r²SCAN-D4//PBE0-D3(BJ) run on gas-phase reaction Ga(nPr)3 → GaH(nPr)2 + propene (remark: the same calculation in ωB97M-V missed its lab check) finished: ΔH‡ (298 K), one step = 116.7 kJ/mol
RPBE//PBE0-D3(BJ) run on gas-phase reaction Si(CH3)3(OH) → Si(CH2)(CH3)2 + H2O (remark: the same calculation in ωB97M-V missed its lab check on main-group barriers) finished: enthalpy of activation at 298 K for a single step = 278.0 kJ/mol
ωB97M(2)//PBE0-D3(BJ) run on gas-phase reaction ZrCp(OtBu)3 → ZrCp(OH)(OtBu)2 + Me2C=CH2 (remark: not checked against measurements) finished: ΔH‡ (298 K), one step = 249.2 kJ/mol
ωB97M(2)//PBE0-D3(BJ) run on gas-phase reaction SiH2F2 → SiF2 + H2 (remark: the same calculation in ωB97M-V missed its lab check on main-group barriers) finished: enthalpy of activation at 298 K for a single step = 367.6 kJ/mol